Simulation summary

## amorphous HfO2 capacitor with TaN(001) electrodes and 4.8 excess O atoms per nm², Ta atom (bonded to 1 H at 1.78 Å, 2 O at 2.03 to 2.10 Å and 5 N at 2.25 to 2.44 Å; bonded to the added H; 0.5 Å outside the electrode's outer plane) at interstitial H (1.8 Å into the amorphous HfO2 from the electrode's outer plane) in a stack
PBEsol ΔSCF on r²SCAN geometries results
remark: atoms' shifts narrowly missed their lab check; one small model of the interface; the stack has a lower, rebuilt form
Ta 4f chemical shift relative to the same atom in the absence of the defect: -0.10 eV
Ta 4f ΔBE, initial-state part (with defect minus without, same atom): -0.18 eV
contribution of final-state screening to the tantalum 4f XPS shift compared with the same atom without the defect: 0.08 eV

## amorphous In-Zn oxide (In:Zn = 1:3), O atom (bonded to 1 In and 3 Zn; 2.17 Å from the defect) at an O vacancy holding one H (charge +1; as H on metal; the missing O was bonded to 1 In and 3 Zn; nearest metals In at 1.8 Å, Zn at 2.1 Å, Zn at 2.2 Å, Zn at 2.2 Å and In at 3.3 Å)
r²SCAN results
remark: such values missed their lab check; a learned potential made the glass
¹⁷O C_Q: -1.90 MHz
EFG asymmetry parameter η: 0.37

## gaseous Si(CH2Ph)Cl3, name: (benzyl)trichlorosilane
binary-encounter-Bethe (BEB) theory on Hartree-Fock orbitals with an ωB97M-V threshold results
remark: this method missed its lab check
maximum of the total ionization cross section σ_ion(E) for electron collisions: 25.8 Å²

## A-type lanthana, complex of a F atom occupying an O lattice site and a Zr atom occupying a La lattice site, charge +1, spin 1/2, on the O site with 6 La at a mean 2.73 Å, about C1 symmetry, nucleus: O with 1 Zr at 2.14 Å and 3 La at 2.31 to 2.37 Å, 2.14 Å from the atom with the most spin
r²SCAN on HSE06 geometries results
remark: in a test radical the isotropic part was over 25% off the all-electron value
¹⁷O hyperfine coupling (Axx + Ayy + Azz)/3: -9.11 MHz
electron–nuclear dipolar coupling constant T for ¹⁷O (A∥ = A_iso + 2T): -6.29 MHz

## amorphous indium-zinc oxide (1:1 In:Zn), In atom (bonded to 6 O; 2.70 Å from the defect) at interstitial H (charge +1; as a hydroxyl; nearest metals In at 2.4 Å, Zn at 2.4 Å, In at 2.7 Å, Zn at 2.7 Å and In at 2.7 Å)
HSE06 on r²SCAN geometries results
remark: such values missed their lab check, which had only other elements; a learned potential made the glass
¹¹⁵In quadrupolar coupling constant C_Q: -143 MHz

## SrTiO3 (perovskite, 8 f.u. cell, 4 Ba in place of Sr, 4 Zr in place of Ti), one quasirandom arrangement, vanishing stress tensor, sp. gr. P1, pseudocubic directions labeled so that a ≤ b ≤ c
PBEsol on r²SCAN+rVV10 geometries results
remark: not checked against measurements
mean Z*aa(O): -2.95 e
site-averaged b-axis Born effective charge of oxygen: -2.93 e
average dynamical effective charge of oxygen in the c direction: -2.89 e

## (2×1)-reconstructed Si(100) surface with each dimer atom capped by a single H, gain peak (mostly the antisymmetric C-H stretch of CH3 bonded to O) in the infrared difference spectrum (after less before, reacting groups only, field normal to the surface, 20 cm-1 line width) of the step Si-H* + Hf(OMe)4 → Si-Hf(OMe)3* + MeOH, lateral cell size 1.2 nm²
r²SCAN+rVV10 results
remark: the product may have lower forms
harmonic frequency ω: 3059 cm-1

## NiSi(010) (clean surface, Pnma indexing, b = shortest axis), C atom (bonded to 3 H and Si; one of 3 alike) of intact adsorbed SiMe3(OH), θ = 0.89 nm⁻²
PBEsol ΔSCF on r²SCAN+rVV10 geometries results
remark: not checked against measurements; the thin slab distorts; the surface is metastable, as it has a lower form; the hole is probably overscreened in this small cell
core-level C 1s binding-energy shift (relative to C bonded to 3 H and Si in gaseous SiMe3(OH), after adding the adsorbate-free surface's work function): -0.49 eV

## nitrogen substituting for oxygen in amorphous gallium zinc oxide with Ga:Zn = 5:1, per-site values, averaged
r²SCAN results
remark: a learned potential made the glass; not checked against measurements, and a related check on crystals missed; a single hole may be bound too weakly
U_eff: 0.29 eV

## Al(CH3CH(CH2)CH3)2(EtCp) adsorbed on Al-terminated NiAl(100)
optB88-vdW//rev-vdW-DF2 results
remark: the same calculation in rev-vdW-DF2 missed its lab check on binding energies; a bond is so stretched that an adsorbate may be little more than its pieces; an adsorbate's ring lies on the surface, and has nearly left its metal; some starts fell apart, so it may be short-lived
harmonic Gibbs free energy of adsorption at 10 Pa and 200 °C: -1.55 eV
harmonic Gibbs free energy of adsorption at 10 Pa and 300 °C: -1.20 eV
harmonic Gibbs free energy of adsorption at 10 Pa and 400 °C: -0.85 eV

## amorphous HfO2 with 6.7 F atoms/nm², surface Hf atom (bonded to 5 O and F, and to N of the adsorbate; 3.3 Å below the adsorbate-free surface's top heavy atom) beside intact adsorbed HfCp(NMe2)3, θ = 0.84 nm⁻²
PBEsol ΔSCF on r²SCAN+rVV10 geometries results
remark: its lab check passed, but had no case like this; one small patch, and a learned potential made the glass; the surface is metastable, as it has a lower form; less sure for a transition metal in a compound
Hf 4f7/2 relative binding energy (substrate line set to zero): 0.31 eV

## the reaction CCHNH* → CCHN* + H* on Co/Si-terminated CoSi2(110)
rev-vdW-DF2 results
remark: not checked against measurements
ΔE of reaction with adsorbates at infinite separation: 0.20 eV

## c-boron nitride, complex of a C atom occupying a N lattice site and a S atom occupying a N lattice site, charge 0, Cs symmetry, atom: the defect's C, with 4 B as neighbours
r²SCAN results
Einstein frequency along the stiffest axis (all other atoms fixed): 1035 cm-1
single-atom vibrational frequency along the axis of intermediate stiffness with all other atoms frozen: 1003 cm-1
lowest principal Einstein frequency of the atom with the rest of the lattice held fixed: 996 cm-1

## GB diffusion of C in fcc Ir, Σ9 (221)[1-10] symmetric tilt boundary
r²SCAN results
remark: this method missed its lab check
activation enthalpy of diffusion in the [1-10] direction, including any defect formation enthalpy: 0.63 eV
activation enthalpy of diffusion in the [11-4] direction, including any defect formation enthalpy: 2.29 eV
activation energy in the easiest direction minus the bulk value: -0.92 eV
Ea,gb(min) − Ea,bulk + ΔE_seg: -2.66 eV

## gaseous Te(tBu)2, name: bis(tert-butyl)tellurium
binary-encounter-Bethe (BEB) theory on G0W0 levels//ωB97X-D3(BJ) results
remark: not checked against measurements
electron energy at the ionization cross section maximum: 66 eV

## β-Si3N4(10-10) terminated by 4.5 NH2 and 4.5 NH per nm², after substitution of 0.8 NH2 per nm² by Br, reaction NH2(surface) + 1/2 Br2(g) → Br(surface) + 1/2 N2(g) + H2(g), lateral cell area of 1.32 nm²
rev-vdW-DF2//r²SCAN+rVV10 results
remark: not checked against measurements
average reaction energy from zero to this coverage: 0.19 eV